Simulation summary

1T-hafnium(IV) selenide by r²SCAN+rVV10 (remark: without LO-TO splitting) → top zone-centre optical mode 222 cm^-1
NiPd [No. 187], AFM, alternating (0001) planes by GGA-PBE → net magnetization 0.00 Bohr magnetons per atom
Ti₂ZrBa₃O₉ [No. 25] by RPBE (remark: doubtful) → hole effective mass mh* harmonically averaged over directions 1.363 m₀
alpha-silver antimony disulfide [No. 15], uniaxial strain ∥ [001]: +1.5% by GGA-PBE → hole effective mass mh* harmonically averaged over directions 0.947 m₀, E_strain 0.491 meV/atom, longitudinal stress in uniaxial tension (+) or compression (−) 0.444 GPa
Pb2CdSn3Te6 [P4/mmm], +1% uniaxial strain along [110], other dimensions held by GGA-PBE → E_strain 1.038 meV/atom, longitudinal stress in uniaxial tension (+) or compression (−) 0.973 GPa
Ni₆FeMn [No. 123], under biaxial strain of +2.4% in the (110) plane by GGA-PBEsol → N(E) within ~0.2 eV of EF 0.761 states/eV per atom, DOS spin polarization near EF -41.95 %, largest local magnetic moment (spin contribution) 3.445 μB
TaVC₂ [No. 166], +2.25% axial strain along [0001] at fixed cross-section by PET-OMat-S (machine-learned potential) → E_strain 7.623 meV/atom, longitudinal stress in uniaxial tension (+) or compression (−) 10.44 GPa
NiCoGeSi [No. 31], (001) plane strained biaxially by -3.6%, remaining dimensions unchanged by GGA-PBE (remark: doubtful) → maximum first-shell Co–neighbour separation r_max 2.758 angstrom
tetradymite-type Sb₂SeTe₂ [No. 166], (0001) plane strained biaxially by +3%, remaining dimensions unchanged by PBE+D3(BJ) → lowest zone-centre optic mode frequency (negative when imaginary) 44.99 cm^-1
ordered Al₀.₂Sc₀.₄In₀.₄N [No. 160] by revPBE → hole effective mass mh* harmonically averaged over directions 0.688 m₀
GaAg₂Li [No. 225], in the LiAg₂Al lattice by PET-MAD-S 1.6 (machine-learned potential) → Hill-averaged shear modulus GH 28.91 GPa, Young's modulus E in the Hill approximation 77.01 GPa, elastic constant C11 89.96 GPa, elastic constant C12 69.39 GPa, elastic constant C44 55.93 GPa, νH 0.332
Nb₂Ti₂HfN₅ [No. 160], uniaxial strain ∥ [112̄0]: -2% by SevenNet-0 (machine-learned potential) → cell volume per atom 10.6 Å³ per atom
B2 RuV [No. 221], under biaxial strain of +1% in the (001) plane by GGA-PBE (remark: without LO-TO splitting) → top zone-centre optical mode 67 cm^-1
Pb₃Si₅Ge₈ [No. 25] by PW91 → N(E) within ~0.4 eV of EF 0.143 states/eV per atom
SnTiS₄ [No. 82], uniaxial strain ∥ [001]: -3% by HSE03 → calculated lowest direct bandgap 2.154 eV
Zn₂MgTe₃ [No. 186] by GGA-PBEsol → cell volume per atom 29.7 Å³ per atom